Simulation summary

compound & space group & case & theory & remark & result \\
\hline
HfZrV$_{2}$Ge$_{2}$ & I4mm & - & mBEEF & - & cell volume per atom 16.3 Å3/atom \\
InAl$_{4}$P$_{4}$Sb & R3m & +1.5% uniaxial strain along [11-20] & PET-OMat-S (machine-learned potential) & without LO-TO splitting & highest Γ-point phonon frequency 438 cm⁻¹ \\